DFT results

SnGeO4 [P-421m] by PBE → average volume per atom 11.4 Å^3/atom
FeCo7 [P4/mmm], -1.5% uniaxial strain along [100] by EAM (force field) → average volume per atom 11.2 Å^3/atom
PbSn4S5 [#139] by PET-MAD-S 1.6 (machine-learned potential) → average volume per atom 25.2 Å^3/atom
Au3Cu5Sb8 [#164] by PBEsol → average volume per atom 20.4 Å^3/atom